DFT results

[PBE0] rhombohedral AlLaO3, Sr-N pair (Sr_La–N_O): metastable transition level above valence band (0/-1) = 1.88 eV
[HSE06] theta-Al2O3, vacancy-Si pair (V_O–Si_Al) (remark: Si_Al–v_O(+3) is lower with its parts further apart): metastable transition level above valence band (+3/+2) = 3.18 eV, metastable transition level below conduction band (+3/+2) = 3.39 eV